When Ag3BiS3 (space group R3c) is calculated with DFT-PBE, the enthalpy of formation is -0.15 eV atom⁻¹.
We ran DFT-PBEsol on ErVO₃ (space group #221) and found that its enthalpy of formation is -2.91 eV atom⁻¹.
When CoRuAl (space group F-43m) is calculated with SevenNet-l3i5 (machine-learned potential), the enthalpy of formation is 0.04 eV atom⁻¹.
We ran DFT (LDA) on Ag₂Ga₂SeS₃ (space group #1) (P1 order with 58% unlike pairs) (remark: doubtful: it includes the strain energy of another functional's geometry) and found that its enthalpy of formation is -0.49 eV atom⁻¹.